DFT results

Si(nPr)(OMe)3 adsorbed on bare RuO2(110), coverage 0.85 × 10¹⁴ cm⁻², molecular state; r2SCAN+rVV10 (remark: this method missed its lab check; the slab's magnetism is unchecked; the slab's magnetism is probably much exaggerated); ΔE_ads (negative means binding) -2.88 eV
C2H6 on a (2×2)-O overlayer at fcc hollows on Ir(111), θ_O = 1/4 ML, coverage 0.98 × 10¹⁴ cm⁻², molecular state; vdW-DF2 (remark: not checked against measurements); ΔE_ads (negative means binding) -0.28 eV
wurtzite AlN [P63mc], interstitial C, net spin 2 μB at charge 0 and 1 μB at charge -1, in a metastable form at charge 0; DD-r2SCAN (remark: the spin is unsure; such values missed their lab check); photoluminescence linewidth at 0 K for recombination of a conduction-band electron with the defect in charge state 0 0.61 eV; emission bandwidth at 0 K for hole capture by a center of charge -1 0.59 eV
α-cristobalite SiO2(101) with 4.9 single silanols per nm², Si atom (in a molecule with no bond to the surface; bonded to N and 3 C) of intact adsorbed trimethyl(pyrrolidino)silane, coverage 0.61 per nm²; r2SCAN on r2SCAN+rVV10 geometries; Si Bader charge (ground state) 2.85 e; Bader charge on core-ionised Si, counting the hole's positive charge 2.09 e; change in adsorbate Bader electron population from the ground state to the core-hole state (overestimates electron transfer) 0.06
the gas-phase dissociative electron attachment e⁻ + GeMe3(NH2) → GeMe3 + NH2⁻; CCSD(T)//ωB97X-D3(BJ) (remark: not checked against measurements); thermodynamic threshold energy at 0 K 3.13 eV
amorphous indium gallium zinc oxide with an atomic ratio of In:Ga:Zn = 2:1:2, Zn atom (bonded to 4 O; 3.31 Å from the defect) at an O vacancy holding two H (charge 0; as two H on metals; the missing O was bonded to 3 In and 1 Ga; nearest metals Ga at 1.9 Å, In at 2.3 Å, In at 2.6 Å, In at 2.6 Å and Ga at 3.3 Å); r2SCAN (remark: such values missed their lab check; a learned potential made the glass; the sign means little, as η is near 1); ⁶⁷Zn C_Q -18.0 MHz; asymmetry ηQ of the quadrupole coupling tensor 0.90
the reaction SiHCH3* → SiCH3* + H* on Si-terminated C54-TiSi2(111); r2SCAN+rVV10//rev-vdW-DF2 (remark: the same calculation in rev-vdW-DF2 missed its lab check); energy barrier for the surface reaction from the adsorbed initial state 0.49 eV
Cl on O's site in amorphous In-Ga oxide (In:Ga = 1:2), mean over sites; HISS (remark: a learned potential made the glass; not checked against measurements); reaction energy Er for occupying the vacant O site from ½Cl2 (charge state going from 0 to +1, electron chemical potential at the CBM, negative if downhill) -1.42 eV; reaction energy Er for occupying the vacant O site from ½Cl2 (charge state going from +2 to +1, electron chemical potential at the CBM, negative if downhill) -2.21 eV
Ta(NtBu)(NEt2)3 adsorbed on bare monoclinic ZrO2(-111), coverage 0.56 × 10¹⁴ cm⁻², molecular state; r2SCAN+rVV10 (remark: at best metastable, as a reacted form is lower in r2SCAN+rVV10); closest bonding distance of adsorbate N to surface Zr 2.33 Å; closest bonding distance of adsorbate Ta to surface O 2.24 Å; largest change in Ta-N bond length on adsorption 0.263 Å; largest change in C-N bond length on adsorption 0.029 Å; largest change in C-H bond length on adsorption -0.014 Å
Pt(001)/P4mm-BaTiO3(001)/Pt(001) junction in short circuit, 21 cation planes thick, ending in BaO, fcc Pt strained to fit the film, abrupt single-domain model; PBEsol on r2SCAN+rVV10 geometries (remark: the same calculation in r2SCAN+rVV10 missed its lab check; includes any change in the interface's bonding); change in electron barrier height on polarisation reversal (pointing away from the electrode minus towards it) -0.41 eV
H-free amorphous silicon oxycarbide with 9 at.% C (Si42C10O64 model), reaction Si-O + H2O → Si-OH + H-O of one molecule with one Si-O bond, product state for one representative 1.63 Å bond, attacked Si coordinated to 3 O and 1 C, leaving O coordinated to 2 Si at 139° to that bond; r2SCAN+rVV10 (remark: the glass is a bond-switching model; other bonds change too); r(Si_attacked–O_leaving) 3.21 Å; r(Si_attacked–O_molecule) 1.72 Å; O(molecule)–H(transferred) distance 3.10 Å; distance between the leaving O and the transferred H 0.97 Å
perovskite SrTiO3 with 1 Zn for Ti and 2 Ta for Ti in 4 formula units, lowest arrangement found, stress-free, space group P1, pseudocubic axes a ≤ b ≤ c; PBEsol (remark: not checked against measurements; functionals disagree on whether it's polar; the cell is polar, so this may be a frozen ferroelectric's response; omits the quantum motion that keeps real SrTiO3 non-polar; includes local shifts around the defects); ionic polarisation (point-charge model, formal valences) 4.6 μC/cm2
an isolated pair of neutral Pd and Sb atoms, lowest electronic state found, relative to the separate atoms; scalar-relativistic Hartree-Fock (remark: not checked against measurements); pair interaction energy at an interatomic distance of 0.8 Å 660.8 eV; pair interaction energy at an interatomic distance of 0.9 Å 416.7 eV; pair interaction energy at an interatomic distance of 1 Å 269.3 eV; pair interaction energy at an interatomic distance of 1.1 Å 177.2 eV; pair interaction energy at an interatomic distance of 1.2 Å 115.1 eV; pair interaction energy at an interatomic distance of 1.3 Å 73.48 eV
gas-phase reaction AsCl2 → AsCl + Cl; a collision-limit estimate on CCSD(T)//PBE0-D3(BJ) (remark: not checked against measurements); log10 of an upper bound on the high-pressure rate constant in s⁻¹ at 200 °C -16.7; log10 of an upper bound on the high-pressure rate constant in s⁻¹ at 300 °C -11.1; log10 of an upper bound on the high-pressure rate constant in s⁻¹ at 400 °C -7.1
the reaction SiH2N(CH3)2* → N(CH3)2* + SiH2* on Ru/Si-terminated CsCl-type RuSi(110); r2SCAN+rVV10//rev-vdW-DF2 (remark: not checked against measurements); ΔEr (each adsorbed species calculated separately) 1.12 eV
pristine W(110), reaction TaCl5 → TaCl4* + Cl* at a full inhibitor layer of butanethiol (bound by BuSH → C4H9* + S* + ½ H2; 2.7 per nm²), supercell area 1.48 nm², p_gas = 10 Pa; transition-state theory on rev-vdW-DF2//r2SCAN+rVV10 (remark: not checked against measurements; from a constrained structure, not a true saddle; the inhibitors move aside, over an unknown barrier; the top may be a constrained point on the way into the layer; with estimated vibrations); log10 of the rate constant from the adsorbed state in s⁻¹ at 400 °C 8.7
gas-phase reaction Ru(dmbd)(CO)2 + SiH3NHSiH3 → RuH(N(SiH3)2)(dmbd)(CO)2, second reactant: a molecular model of an imide bridge; surface modeled: silicon nitride; dmbd: 2,3-dimethylbutadiene; PBE0-D3(BJ)//ωB97X-D3(BJ) (remark: not checked against measurements); 298 K activation enthalpy for the singlet channel measured from the separated-reactant asymptote 54.8 kJ/mol
pristine Co(0001), aniline adsorbed, supercell area 0.84 nm², p_gas = 10 Pa; transition-state theory on optB88-vdW//r2SCAN+rVV10 (remark: not checked against measurements); log10(θ) at adsorption-desorption equilibrium for the intact molecule, 250 °C, reactions ignored 0.0
isolated Ag adatom on Cl-terminated Si(100)-(2×1) (one Cl per dimer atom); transition-state theory on PBEsol with r2SCAN+rVV10's prefactor (remark: the same calculation in r2SCAN+rVV10 missed its lab check on barriers); adatom hop rate per path along the easy diffusion direction at 25 °C 2.4e+09 s⁻¹; adatom hop rate per path along the easy diffusion direction at 100 °C 8e+09 s⁻¹; adatom hop rate per path along the easy diffusion direction at 250 °C 3.1e+10 s⁻¹
NiCl2(10-14) with one added NiCl2 unit, added Ni atom (originally bonded to 4 Cl) carrying 1 CO, 1.44 nm² surface cell; r2SCAN+rVV10 (remark: another spin state is close in energy); atomic charge of Ni from Bader analysis 1.07 e; total ligand charge from Bader analysis 0.01 e; outward movement of the Ni atom 0.65 Å; minimum Ni-surface bond length 2.17 Å; remaining surface coordination of the Ni atom, ligands excluded 3
β-Si3N4(0001), bare, reaction AlMe2(OiPr) → AlMe(OiPr)* + Me* (dissociative adsorption), 1.50 nm² surface cell; r2SCAN+rVV10; formed Al-N bond length in the final state (FS) 1.93 Å; formed C-Si bond length in the final state (FS) 1.84 Å
aqueous complexation reaction [Ni(NH3)(H2O)5]2+ + NH3 = [Ni(NH3)2(H2O)4]2+ + H2O; PBE0-D3(BJ)/SMD//B3LYP-D4 with 12 explicit outer waters (remark: the same calculation in ωB97M-V/SMD missed its lab check; the method's mean absolute error on like measurements is 2.2 log units); decadic logarithm of the complexation constant at 25 °C 4.5
dissociation of adsorbed CH3C(CH2)NCCHN into adsorbed CH3C(CH)NCCHN and H on the Al/Co-terminated CoAl(110) surface; r2SCAN+rVV10//rev-vdW-DF2 (remark: not checked against measurements; the energy of spin polarization is rev-vdW-DF2's; the slab's lower magnetic state isn't used); ΔEr (each adsorbed species calculated separately) -0.44 eV
interstitial N in the subsurface of Al-terminated RuAl(100), 7 N* per cell, areal density 9.8 nm⁻², weakest-binding one moved to its minimum-energy site in the first 2.15 Å under the surface, other N* staying adsorbed; rev-vdW-DF2; largest atomic displacement in the host lattice caused by all the cell's nitrogen atoms together 0.81 Å; host deformation energy E_def (per cell, all N atoms combined) 4.98 eV
the reaction SiHOC(CF3)(CHC(CF3)(O))* → hfac* + SiH* on Cu(111), hfac: hexafluoroacetylacetonate; rev-vdW-DF2; dTS(O-Si), breaking bond 2.65 Å; absolute value of the transition-state imaginary frequency, frozen slab 30 cm-1; net charge on the adsorbate at the saddle point (Bader partitioning) -0.40 e; zero-point energy correction to the forward activation energy 0.01 eV
amorphous Ta2O5 surface bearing 4.7 OH groups per nm², tricarbonyl(2,3-dimethylbutadiene)ruthenium adsorbed, supercell area 1.27 nm², p_gas = 10 Pa; transition-state theory on rev-vdW-DF2//r2SCAN+rVV10 (remark: not checked against measurements; one patch of a glass that a learned potential made; the slab has a lower form); log10(θ) at adsorption-desorption equilibrium for the intact molecule, 250 °C, reactions ignored -5.9
the gas-phase protolysis SiCl(CH3)3 + HCOOH → Si(CH3)3(OCHO) + HCl; PW6B95-D3(BJ)//ωB97X-D3(BJ) (remark: the same calculation in ωB97M-V missed its lab check on activation energies); 298 K activation enthalpy for the singlet channel measured from the separated-reactant asymptote 95.8 kJ/mol
IrAl [Pm-3m, no. 221], random distribution of Ir on the Al sublattice, 11.8 defects per 100 lattice sites, i.e. 24% of the Al sublattice; PBEsol (remark: a cell changed shape, which a film might not allow); typical nearest-neighbor distance d(Al–Al) 2.82 Å; typical shortest Al–Ir distance for each Al atom 2.54 Å; typical nearest-neighbor distance d(Ir–Ir) 2.67 Å
wurtzite Al0.75Sc0.25N:O with 12.5% anion-site substitution and 4.17% of cation sites vacant for charge compensation, zero stress, one Al34Sc12N42O6 special quasirandom structure (SQS); HSE06 (remark: not checked against measurements); unit-cell dimension a 3.230 Å; c-axis lattice parameter 4.973 Å
gaseous bis(trimethylsilyl)tellurium (Te(SiMe3)2), C atom (bonded to 3 H and Si; one of 6 alike), molecule in vacuo; RPBE ΔSCF on r2SCAN+rVV10 geometries (remark: its lab check passed, but lacked some of these elements); C 1s CEBE (vs. vacuum, calibrated to one measured line) 289.69 eV; C 1s BE shift from C with 4 bonded H neighbors in CH4 vapor -1.15 eV
(3 NH2 + NH3)/GaN(0001) with one adsorbate atop every surface Ga, band of the scissor of NH2 bonded to Ga (the 4th highest in wavenumber of 4 such; 3 modes per cell), cell area 1.0 nm²; rev-vdW-DF2 (remark: not checked against measurements; the slab has an unscreened polarization field); infrared intensity I⊥ (per cell, field perpendicular to the surface plane) 17 km/mol
gas-phase abstraction pathway from Ga(CH3)3 + Cl to Ga(CH2)(CH3)2 + HCl; CCSD(T)//ωB97X-D3(BJ); molar reaction enthalpy ΔrH at T = 298 K -14.0 kJ/mol